{"compound": "V_O defect in a stack of a-HfO2 sandwiched between TiN(111) electrodes, with added O at an areal density of 5.2 nm⁻²", "system": "interface #1, 3.6 Å from the electrode's outermost atomic layer, in amorphous HfO2, CN = 4 (Hf), 8.6×10¹³/cm²", "method": "HSE06", "remark": "one site in one model; includes a wider rearrangement of the stack; includes a false magnetism of the electrode; only its sign was checked against measurements", "shift of the electron barrier (positive if the effective work function rises) [eV]": -0.04}